Calculated properties

[r²SCAN] TiSiO4 in F-43m: V/N = 20.5 Å³ per atom